{"compound": "WO2(CH3)Cl adsorbed on the W(110) surface", "method": "rev-vdW-DF2", "remark": "some starts fell apart, so it may be short-lived", "longest W-O bond length within the adsorbate [Å]": 1.92}